DFT results

| Compound | Space group | Theory | Formation energy [eV/atom] |
|---|---|---|---|
| Hf2Ni | I4/mcm | r2SCAN | -0.32 |